formula & space group & theory & computed largest energy gap near the Fermi level [eV] & computed ε(lowest unoccupied) − ε(highest occupied) [eV] \\
\hline
ZrTiN2O & Cc & GGA-PBE & 1.676 & 1.676 \\
GeSi₂N₄ & R3m & r²SCAN & 3.214 & 3.214 \\